Simulation summary

Task: estimate the DFT (r2SCAN) result for MgVO3 (Cmcm, No. 63) (-2% biaxial strain in the (010) plane).
Answer: reflectivity at 589 nm 15.09 %, index of refraction n for 589 nm light 2.255, extinction coefficient at 589 nm 0.166, index of refraction n for 193 nm light 1.913 and extinction coefficient at 193 nm 0.980

Task: estimate the DFT (PBEsol) result for Pb4CdSeTe4 (I4/mmm, No. 139) (remark: without LO-TO splitting).
Answer: highest-frequency Γ mode without LO–TO splitting 165 cm^-1

Q: What does mBJ give for Sr3SnSe (Pm-3m, No. 221)?
A: The calculated lowest direct bandgap is 0.211 eV.

Q: What does hybrid DFT (HSE06) give for LiTcO4 (Cmcm) (on the lattice of LiMnO4)?
A: The ⟨d_NN⟩ is 1.744 Å and the average Tc-site bond length (4 nearest neighbors) is 1.689 Å.

Q: What does PET-OMat-S (machine-learned potential) give for EuAu (Cmcm) (-0.8% biaxial strain in the (001) plane)?
A: The strain energy per atom is 0.574 meV/atom and the average in-plane stress (tensile positive) is -0.419 GPa.

Task: estimate the DFT (r2SCAN) result for InGaWO6 (P-31c, No. 163).
Answer: bulk elastic modulus 181 GPa

Q: What does hybrid DFT (HSE06) give for CsBrF6 (caesium hexafluorobromate) (R-3m, No. 166) (-3% uniaxial strain along [0001])?
A: The calculated lowest direct bandgap is 5.378 eV, the strain energy per atom is 1.681 meV/atom and the uniaxial tensile stress (negative in compression) is -0.391 GPa.

Task: estimate the hybrid DFT (HSE06) result for BeCu2GeS4 (I-4, No. 82) (-1% biaxial strain in the (001) plane).
Answer: calculated VBM–CBM gap 2.4 eV

Task: estimate the r²SCAN+rVV10 result for WRh3 (P63/mmc).
Answer: average DOS within approximately ±0.2 eV of the Fermi level 0.723 states/eV per atom

Task: estimate the DFT (PBEsol) result for CsCuO (I4/mmm, No. 139).
Answer: bulk elastic modulus 27 GPa

Q: What does SevenNet-l3i5 (machine-learned potential) give for Nb4MoSi3 (I4/mcm)?
A: The formation enthalpy is -0.6 eV per atom.

Task: estimate the MS2 result for BaCaZr2O6 (P4/mmm, No. 123) (on the lattice of BaCaTi2O6).
Answer: calculated lowest direct bandgap 3.871 eV